1. La₂Pd₄InAl (P-3m1), Sn substitutional on In, substitution level 1/4: rSCAN density of states within about 0.4 eV of the Fermi level 0.536 states/eV per atom
2. Pd₆SnTe₂ (P31m): DFT-r2SCAN density of states within about 0.4 eV of the Fermi level 0.416 states/eV per atom
3. TaIr (Pmma), As substitutional on Ir (site 1 of 2), substitution level 1/12: HISS density of states within about 0.4 eV of the Fermi level 0.538 states/eV per atom
4. Zr₃N₂ (Immm), neutral Zr-site vacancy (site 1 of 2), 35 atoms per supercell: MGGAC density of states within about 0.4 eV of the Fermi level 0.422 states/eV per atom